| Formula | Space group | System | Method | Remark | Magnetic moment per atom [μ_B/atom] |
|---|---|---|---|---|---|
| monoclinic CoMnS3(010) surface | P21/m | d_slab = 9.8 Å | DFT (PBEsol) | doubtful | 0.23 |
| tetragonal AgCoY2 | P4/mmm | - | hybrid DFT (HSE06) | doubtful | 0.15 |
| monoclinic Co2Ni4Pt3 | C2/m | - | DFT (r2SCAN) | - | 0.92 |
| ErZn | - | film with its surfaces parallel to the (110) planes, thickness ≈ 7 Å | DFT (r2SCAN) | - | 1.52 |
| cotunnite-type F2Mn(001) surface | Pnma | d_slab = 10.3 Å | hybrid DFT (HSE06) | not the ground state | 1.67 |
| Mn2FeGa | F-43m | (110) surface, 4.0 Å film | PBEsol+SOC | - | 1.99 |
| FeSi-type CrGe | - | - | DFT (r2SCAN) | - | 0.85 |
| AsCoV | - | film with its surfaces parallel to the (110) planes, film thickness ~8 Å, plane indexed on the ordered lattice, Fe replacing the outermost Co atoms | DFT (r2SCAN) | doubtful | 0.17 |